* amorphous InGaZnO4 (cooled at 270 K/ps), Zn atom (bonded to 5 O; 3.45 Å from the defect) at an O vacancy holding one H (charge -1; as H on metal; the missing O was bonded to 2 In and 2 Ga; nearest metals Ga at 1.8 Å, Ga at 2.3 Å, In at 2.5 Å, Zn at 3.4 Å and In at 3.5 Å): LAK on r2SCAN geometries (remark: such values missed their lab check; a learned potential made the glass; the structure isn't a minimum in HSE06; it may ionize in a larger cell; metals trap two of the electrons, and in HSE06 such forms are almost never as stable as charge +1; includes a lasting rearrangement of the glass) ⁶⁷Zn NQCC (C_Q) 25.0 MHz
* clean GaAs(111)B-2×2, reaction In(CH3)3(g) → In(CH3)2* + CH3* (dissociative adsorption) at two atoms of one trimer (bare As and bare As), 1.66 nm² cell: rev-vdW-DF2//r2SCAN+rVV10 (remark: not checked against measurements; other bonds change too) reaction energy relative to the separated reactants 0.09 eV
* ordered Hf$_{0.5}$Zr$_{0.5}$O$_{2}$ (space group Pc), $\mathrm{Si_{Hf}}$–$\mathrm{O_{i}}$ pair, ordered alloy, lowest-energy configuration for each charge state: r²SCAN (remark: not checked against measurements) (0/2−) charge transition level above the VBM 1.39 eV, pressure coefficient of the (0/-2) transition level relative to the valence band maximum 11 meV/GPa, rate of change with pressure of E$_{C}$ − E$_{T}$ for the (0/-2) level 2 meV/GPa
* Si$_{2}$H$_{6}$ on the silicon-terminated (021) surface of C49-phase TiSi$_{2}$ (lattice parameters a < c < b): optB88-vdW//rev-vdW-DF2 (remark: the same calculation in rev-vdW-DF2 missed its lab check on binding energies) harmonic Gibbs free energy of adsorption at 10 Pa and 200 °C 0.77 eV, harmonic Gibbs free energy of adsorption at 10 Pa and 300 °C 1.00 eV, harmonic Gibbs free energy of adsorption at 10 Pa and 400 °C 1.23 eV
* tetragonal ZrO$_{2}$ (P42/nmc), -3% biaxial strain relative to the polar phase's (101) plane, lowest-energy orientation for this phase: r2SCAN+rVV10 (remark: not checked against measurements) shortest lattice parameter of the pseudocubic cell 4.909 Å, b$_{pc}$ (a$_{pc}$ ≤ b$_{pc}$ ≤ c$_{pc}$) 5.118 Å, longest pseudocubic lattice parameter 5.226 Å
* otherwise clean Si(001)-2×1, strained by +3.0% in its plane, reaction BH2* → BH* + H* (decomposition of an adsorbed fragment; the group's H moves to a surface Si atom that is three or more bonds from its site, and its B atom bonds to a surface Si atom that is two bonds from its site) at the two atoms of one dimer (Si-BH2 and Si-H), 2.51 nm² cell: r2SCAN+rVV10 (remark: not checked against measurements; a bare dimer is flat rather than buckled in some state; its electronic state is in doubt; on this stretched face a flat dimer may be lower; the surface rearranged as it relaxed) Δ$_{r}$E -0.74 eV
* SiH$_{2}$I* → SiH$_{2}$* + I* on Mo(321): rev-vdW-DF2 (remark: this method missed its lab check; the saddle is mainly another motion than the bond's breaking) forward activation barrier from the adsorbed reactant 0.14 eV
* bare, unpassivated (0001) surface of the α polymorph of Al$_{2}$O$_{3}$, F atom (bonded to Mo; F-Mo 1.83 Å; one of 3 alike) of intact adsorbed MoF6, adsorption density 0.73 nm⁻²: HSE06 ΔSCF on r2SCAN+rVV10 geometries (remark: its lab check passed, but had no case like this; partly dissociated, with a bond stretched by over 18%; at best metastable, as a reacted form is lower; a bond of the surface opens; less sure, as electrons probably drifted into a level that the hole pulls down) F 1s core ionization energy (relative to the vacuum level of the surface with no adsorbate, calibrated using one experimental peak) 690.68 eV
* monoclinic hafnia, $\mathrm{S_{O}}$ defect, Wyckoff position 4e, coordinated by 3 Hf and 1 O at an average distance of 2.19 Å: HSE shortest S–Hf bond length, q = 0 2.36 Å, off-center distance of the S dopant, charge state 0 0.73 Å, shortest S–Hf bond length, q = -2 2.37 Å, off-center distance of the S dopant, charge state -2 1.16 Å
* indium(III) phosphide, $\mathrm{Mn_{In}}$ defect, 1 × 10^20 defects per cm^3, each with charge -1 and 5 unpaired electrons, no phonon scattering by free carriers: HSE06 (partly with r2SCAN force constants) + T-matrix and Boltzmann transport (remark: the same calculation in r2SCAN missed its lab check on dopants that give free carriers; the defect's scattering is probably a little low; leaves out scattering by the defect's spin or reorientation; the change in the bonds probably reaches beyond the atoms calculated) average inverse relaxation time for phonon-defect scattering at 0.5 THz 0.026 ns⁻¹, average inverse relaxation time for phonon-defect scattering at 1 THz 0.50 ns⁻¹, average inverse relaxation time for phonon-defect scattering at 1.5 THz 3.8 ns⁻¹, average inverse relaxation time for phonon-defect scattering at 2 THz 18 ns⁻¹, average inverse relaxation time for phonon-defect scattering at 3 THz 38 ns⁻¹
* the reaction CCHC(O)CHCCHC* → CCHCCHCO* + CHC* on Ru(0001): r2SCAN+rVV10//rev-vdW-DF2 (remark: the same calculation in rev-vdW-DF2 missed its lab check) forward activation barrier from the adsorbed reactant 1.19 eV
* gaseous (hexafluoroacetylacetonato)(vinyltrimethylsilane)copper (Cu(hfac)(vtms)), C atom (bonded to O and 2 C; one of 2 alike), isolated molecule: PBEsol ΔSCF on r2SCAN+rVV10 geometries (remark: its lab check passed, but lacked some of these elements) C 1s core ionization energy (vacuum-level reference, calibrated using one measured peak) 293.20 eV, C 1s CLS relative to C coordinated to 4 H in an isolated CH$_{4}$ molecule 2.36 eV
* NiBr$_{2}$⁻(g) → NiBr⁻(g) + Br(g): ωB97M-V//ωB97X-D3(BJ) (remark: not checked against measurements; a ground state's spin is unsure) energy change on dissociation at 0 K 4.80 eV
* rutile-type TiO$_{2}$ with 2 substitutional Al on the Ti sublattice and 1 vacancy on the O sublattice per 16-formula-unit cell, lowest arrangement found, (101) film strained 50% of the way to the lattice of RuO2, space group P1: r2SCAN+rVV10 (remark: not checked against measurements; the rutile cell can't hold a distortion that may lower it; for one orientation of the dopants) energy of the strained cell relative to the stress-free cell 2.2 meV per formula unit, mean in-plane stress (positive for tension) -1.7 GPa, in-plane misfit strain from the basal lattice constant (tensile positive) -1.12 %, in-plane misfit strain from the c lattice constant (tensile positive) 2.81 %
* the gas-phase addition MoO2I2 + CH3OH → MoO(CH3O)(OH)I2: ωB97M-V//ωB97X-D3(BJ) (remark: not checked against measurements) Δ‡H at 298 K (singlet PES, referenced to separated reactants) 70.3 kJ mol⁻¹
* α-cristobalite SiO$_{2}$(101) surface with 4.9 single silanols/nm², etch step (*O)SiF3 + H2(g) → *OH + SiHF3(g) (H2 breaking the last Si-O back bond; once the site has reacted with 2 HF), simulation cell of 1.63 nm²: HSE06-D3(BJ)//r2SCAN+rVV10 (remark: r2SCAN+rVV10 missed its lab check on barriers) ΔE‡ relative to the adsorbed reactants 2.29 eV, E(TS) − E(separated reactants) 2.21 eV, reverse barrier from the adsorbed products 1.33 eV, overall activation energy (maximum energy rise from any state to any later state, desorption included) 2.29 eV
* an isolated pair of neutral As and Mo atoms, lowest electronic state found, head-on collision, by centre-of-mass energy: scalar-relativistic r2SCAN (remark: not checked against measurements) r$_{min}$ at 1 eV 1.808 Å, r$_{min}$ at 3 eV 1.733 Å, r$_{min}$ at 10 eV 1.583 Å, r$_{min}$ at 30 eV 1.381 Å, r$_{min}$ at 100 eV 1.110 Å, r$_{min}$ at 300 eV 0.858 Å
* reaction Al(iPr-amd)I* → AlI* + iPr-amd* on Al/Ni-terminated NiAl(110), iPr-amd: N,N'-diisopropylacetamidinate: harmonic transition-state theory on RPBE//rev-vdW-DF2 (remark: the saddle has no imaginary mode on a rigid slab; the barrier may be far too high, as the path may not begin at the reactant's lowest pose; DFT didn't follow the whole path) log10 of the reverse rate constant in s⁻¹ at 300 °C, per site at unit coverages 7.5
* one Cr atom on free-standing pristine monolayer h-BN, where it lands: r2SCAN+rVV10 (remark: this method missed its lab check) vertical distance from the sheet midplane 2.63 Å
* aqueous acid–base equilibrium [Hf(C$_{3}$H$_{2}$O$_{4}$)(OH)$_{2}$(H$_{2}$O)$_{3}$] ⇌ [Hf(C$_{3}$H$_{2}$O$_{4}$)(OH)$_{3}$(H$_{2}$O)]⁻ + H⁺ + H$_{2}$O, ligand, in any protonation state: malonate: DLPNO-CCSD(T)/CBS//B3LYP-D4 plus ωB97M-V/SMD solvation with no outer waters and a literature proton hydration energy (remark: the same calculation in ωB97M-V/SMD missed its lab check; the method's mean absolute error on like measurements is 4.4 log units) acidity constant pK_a at 25 °C 1.8
* CuCl2(001), ligand transfer Cl* + Zn(C2H5)2 → C2H5* + ZnCl(C2H5), which hands C2H5 to a top Cu atom (originally bonded to 4 Cl), 1.67 nm² cell: r2SCAN+rVV10 (remark: this method missed its lab check on barriers; a barrierless path may exist; a higher saddle may lie on the way; a lower magnetic state may exist; a spin crossing wasn't calculated) energy of the transition state relative to the isolated reactants 0.07 eV, reverse barrier from the adsorbed products 0.86 eV
* hydroxylated wurtzite ZnO(0001), OH_br density = 5.6 nm⁻² (br = bridging), reaction O-ZnEt* + OH → O-Zn(OH)* + Et (ligand's substitution by a radical; following O-H* + ZnEt2 → O-ZnEt* + C2H6; the grafted Zn is bonded to one O and one OH of the surface), A = 1.08 nm² per surface cell: r2SCAN+rVV10 (remark: the polar slab has an unscreened field) zero-point energy correction to the reaction energy from the separated reactants to the separated products 0.03 eV
* pristine W(110), reaction C2H5O* → C2H5* + O* at a full inhibitor layer of ethanol (bound by EtOH → C2H5O* + ½ H2; 6.7 per nm²), A = 1.48 nm² per cell: RPBE//r2SCAN+rVV10 (remark: r2SCAN+rVV10 missed its lab check on layers' densities and losses; a lower path may exist) E$_{a}$ 0.99 eV
* freestanding monolayer h-BN with Y substituted at the N site: HSE (remark: the same atoms are lower as another defect; the conduction band edge is a weakly bound state; such values missed their lab check) (+/0) charge transition level below the CBM 3.50 eV
* indium(III) nitride, $\mathrm{Sb_{In}}$ defect, charge state +2, free-carrier scattering neglected, defect concentration 1 × 10²⁰ cm⁻³: PBEsol (partly with r2SCAN force constants) + T-matrix and Boltzmann transport (remark: the same calculation in r2SCAN missed its lab check on dopants that give free carriers; the host's gap nearly or wholly closes in this functional) mean inverse phonon lifetime at 0.5 THz from the defect mass difference alone 8e-05 ns⁻¹, mean inverse phonon lifetime at 1 THz from the defect mass difference alone 0.0014 ns⁻¹, mean inverse phonon lifetime at 1.5 THz from the defect mass difference alone 0.0079 ns⁻¹, mean inverse phonon lifetime at 2 THz from the defect mass difference alone 0.034 ns⁻¹, mean inverse phonon lifetime at 3 THz from the defect mass difference alone 0.30 ns⁻¹, mean inverse phonon lifetime at 4 THz from the defect mass difference alone 0.34 ns⁻¹
* gas-phase elimination of atomic oxygen from GaOBr⁺ yielding GaBr⁺: ωB97M-V//ωB97X-D3(BJ) (remark: not checked against measurements) energy change on dissociation at 0 K 2.73 eV
* C49 ZrSi2(001) with a flat, clean surface, 1×1 surface unit cell: r²SCAN (remark: not checked against measurements) fraction of electrons reflected into a different band 0.23
* NH adsorbed on the Al/Sc-terminated Al$_{3}$Sc(111) surface: r2SCAN+rVV10//rev-vdW-DF2 (remark: the same calculation in rev-vdW-DF2 missed its lab check) formation energy ΔE$_{f}$ with respect to gaseous NH$_{3}$ and H$_{2}$ -1.24 eV
* magnesia, $\mathrm{Sb_{Mg}}$ defect, net charge +1 e: r2SCAN + T-matrix (remark: not checked against measurements; the defect's scattering is probably a little low; a weak resonance can come from the cell's size) ν$_{res}$ for phonon scattering 4.1 THz
* a-HfO$_{2}$/a-InGaZnO$_{4}$ stack, Hf atom (bonded to 5 O at 1.95 to 2.12 Å; 2.8 Å into the amorphous HfO2 from the interface) in a stack: HSE06 ΔSCF (remark: atoms' shifts narrowly missed their lab check; one small model of the interface; the frozen core made Hf's shifts 21% too large in test molecules) Hf 4f CLS vs. mean BE inside a-HfO$_{2}$ -0.15 eV
* 2H-WS2 (P63/mmc) with N on 6.25% of the S sites (2.3×10²¹ cm⁻³), bulk layered crystal, periodic array of neutral dopants, at the undoped r2SCAN+rVV10 lattice: r2SCAN+rVV10 (remark: not checked against measurements) ⟨Δa/a⟩ expected on full cell relaxation -0.389 %, Δc/c upon cell relaxation -0.407 %, lattice strain ε$_{⊥c}$ for an unconstrained cell -0.380 %, doping-induced linear strain coefficient β (ε = βN) -1.69 Å3, calculated bandgap shift caused solely by the dopants' lattice strain -0.016 eV
* c-C(CHCH$_{3}$)CHCHCHCH/Ni(111): detailed balance with unit sticking on RPBE//rev-vdW-DF2 (remark: the same calculation in rev-vdW-DF2 missed its lab check on binding energies) lg(k$_{des}$/s⁻¹) at T = 200 °C 9.8, lg(k$_{des}$/s⁻¹) at T = 300 °C 11.3, lg(k$_{des}$/s⁻¹) at T = 400 °C 12.4